## the aqueous cleavage of the Si-H bond of Si(GeH3)(SiH3)(OH)-H (a cluster model of SiGe) by F⁻, 3 further explicit waters, etchant at 1 mol/L, associative path
B3LYP-D4/C-PCM results
remark: this method missed its lab check
Gibbs free energy rise ΔG (25 °C, between the two barrier-defining points of ωB97M-V): 91.6 kJ/mol

## aqueous-phase acidic hydrolysis of the silicon–nitrogen bond by H3O⁺ in silicon nitride modeled as the Si(NH2)2(OH)-N(SiH3)2 cluster, 3 further explicit waters, etchant at 1 mol/L, associative path
B3LYP-D4/C-PCM results
remark: this method missed its lab check; probably overstates the barrier, as another protonated group would leave first; ωB97M-V's Si-N barriers are far below those from measured etch rates
Gibbs free energy rise ΔG (25 °C, between the two barrier-defining points of ωB97M-V): 84.5 kJ/mol

## the aqueous cleavage of the Ge-H bond of Ge(GeH3)3-H (a cluster model of germanium) by water, 3 further explicit waters, in pure water, direct path with no adduct
B3LYP-D4/C-PCM results
remark: this method missed its lab check; ωB97M-V's barriers for Ge and SiGe are far above those from measured etch rates
Gibbs free energy rise ΔG (25 °C, between the two barrier-defining points of ωB97M-V): 197.7 kJ/mol

## the aqueous oxidation of the Si-H bond of SiHF2-H by HO2⁻, 3 further explicit waters, etchant at 1 mol/L, multistep oxidation
B3LYP-D4/C-PCM results
remark: this method missed its lab check
Gibbs free energy rise ΔG (25 °C, between the two barrier-defining points of ωB97M-V): 61.1 kJ/mol

## Si(OH)F2-SiH3 + HO2⁻ reaction in water (Si–Si bond oxidation, silicon cluster model), 3 further explicit waters, etchant at 1 mol/L, multistep oxidation
B3LYP-D4/C-PCM results
remark: this method missed its lab check
Gibbs free energy rise ΔG (25 °C, between the two barrier-defining points of ωB97M-V): 38.8 kJ/mol

## aqueous cleavage of the As-O bond of As(OH)2-OAs(OH)2 (a cluster model of the native oxide of a III-V compound of As) by HF, 3 further explicit waters, etchant at 1 mol/L, direct path with no adduct
B3LYP-D4/C-PCM results
remark: this method missed its lab check
Gibbs free energy rise ΔG (25 °C, between the two barrier-defining points of ωB97M-V): 62.6 kJ/mol

## aqueous cleavage of the Hf-O bond of Hf(OH)3-OY(OH)2(H2O) (a cluster model of doped or mixed HfO2) by acid hydrolysis with H3O⁺, 3 further explicit waters, etchant at 1 mol/L, hydrolysis
B3LYP-D4/C-PCM results
remark: this method missed its lab check; the metal has fewer neighbors than in many solids, so may react far more easily than its film; the metal may hold too few waters; ωB97M-V's barriers on metals are below measured ones; forms with a further bridge, which can be much lower, were left out
Gibbs free energy rise ΔG (25 °C, between the two barrier-defining points of ωB97M-V): 45.6 kJ/mol

## wet-etch reaction in which aqueous F⁻ breaks the Si-H bond of a Si(GeH3)F2-H cluster modeling SiGe, 3 further explicit waters, etchant at 1 mol/L, associative path
B3LYP-D4/C-PCM results
remark: this method missed its lab check
Gibbs free energy rise ΔG (25 °C, between the two barrier-defining points of ωB97M-V): 86.2 kJ/mol

## Si–O bond scission in Si(CH3)2(OH)–OSi(OH)3 (low-k SiCOH cluster model) by HF together with H3O⁺ in water, 3 further explicit waters, etchant at 1 mol/L, its parts already together, direct path with no adduct
B3LYP-D4/C-PCM results
remark: this method missed its lab check; a lower path may exist
Gibbs free energy rise ΔG (25 °C, between the two barrier-defining points of ωB97M-V): 85.5 kJ/mol

## aqueous cleavage of the Ge-O bond of GeH(GeH3)2-OH (a cluster model of germanium) by HF2⁻, 3 further explicit waters, etchant at 1 mol/L, associative path
B3LYP-D4/C-PCM results
remark: this method missed its lab check
Gibbs free energy rise ΔG (25 °C, between the two barrier-defining points of ωB97M-V): 53.1 kJ/mol

## the aqueous cleavage of the Ga-P bond of Ga(OH)2(H2O)-PH2 (a cluster model of GaP) by acid hydrolysis with H3O⁺, no further explicit waters, etchant at 1 mol/L, hydrolysis
B3LYP-D4/C-PCM results
remark: this method missed its lab check; the metal has fewer neighbors than in many solids, so may react far more easily than its film; the metal may hold too few waters; with so few waters the separated reactants lie too high, so the etchant seems too reactive; ωB97M-V's barriers on metals are below measured ones
Gibbs free energy rise ΔG (25 °C, between the two barrier-defining points of ωB97M-V): 75.1 kJ/mol

## aqueous cleavage of the Si-H bond of Si(AsH2)(SiH3)(OH)-H (a cluster model of silicon with arsenic) by HF2⁻, 3 further explicit waters, etchant at 1 mol/L, associative path
B3LYP-D4/C-PCM results
remark: this method missed its lab check
Gibbs free energy rise ΔG (25 °C, between the two barrier-defining points of ωB97M-V): 74.0 kJ/mol

## F⁻-induced Nb–N scission under aqueous conditions in the NbO(OH)2-NHNbO(OH)2 cluster model of an oxidized niobium nitride surface, 3 further explicit waters, etchant at 1 mol/L, a path on which the metal first binds the new group
B3LYP-D4/C-PCM results
remark: this method missed its lab check; the vibrations don't confirm a saddle; the metal has fewer neighbors than in many solids, so may react far more easily than its film; the metal may hold too few waters; ωB97M-V's barriers on metals are below measured ones; forms with a further bridge, which can be much lower, were left out
Gibbs free energy rise ΔG (25 °C, between the two barrier-defining points of ωB97M-V): 40.2 kJ/mol

## the aqueous cleavage of the Ge-Si bond of Ge(OH)2F-SiH3 (a cluster model of SiGe) by HF, 3 further explicit waters, etchant at 1 mol/L, associative path
B3LYP-D4/C-PCM results
remark: this method missed its lab check; ωB97M-V's barriers for Ge and SiGe are far above those from measured etch rates
Gibbs free energy rise ΔG (25 °C, between the two barrier-defining points of ωB97M-V): 201.9 kJ/mol

## Si–O hydrolysis (cluster: Si(OH)3-OSi(OH)3, model for: SiO2, reagent and solvent: water), no further explicit waters, etchant at 1 mol/L, associative path
B3LYP-D4/C-PCM results
remark: this method missed its lab check
Gibbs free energy rise ΔG (25 °C, between the two barrier-defining points of ωB97M-V): 138.3 kJ/mol

## HF-assisted hydrolysis of the Si–N bond in the silicon nitride cluster model Si(NH2)2(OH)-NHSiH3 in aqueous solution, 3 further explicit waters, etchant at 1 mol/L, associative path
B3LYP-D4/C-PCM results
remark: this method missed its lab check; probably overstates the barrier, as another protonated group would leave first; ωB97M-V's Si-N barriers are far below those from measured etch rates
Gibbs free energy rise ΔG (25 °C, between the two barrier-defining points of ωB97M-V): 53.3 kJ/mol